DFT results

r²SCAN run on Au2Pd6BP (space group R-3) finished: interband ε2 (0.5 eV) = 48, interband ε2 (0.75 eV) = 36, interband ε2 (1 eV) = 32, interband ε2 (1.25 eV) = 31, interband ε2 (1.5 eV) = 26, interband ε2 (2 eV) = 21
r²SCAN run on Al8ZnNi6 (space group R-3) finished: interband ε2 (3 eV) = 10, interband ε2 (5 eV) = 9.8
r2SCAN+rVV10 run on RuYLa (space group I4mm) finished: interband ε2 (3 eV) = 15, interband ε2 (5 eV) = 6.4
r²SCAN run on Ag2Pt3Pd (space group P-3m1) finished: interband ε2 (3 eV) = 11, interband ε2 (5 eV) = 5.0